| Crystal | Space group | Functional | Formation energy per atom [eV per atom] |
|---|---|---|---|
| L12 MnPt3 | - | WC | -0.3 |
| Cd1 Ge1 Li2 S3 Se1 | #8 | PET-OMat-S (machine-learned potential) | -0.8 |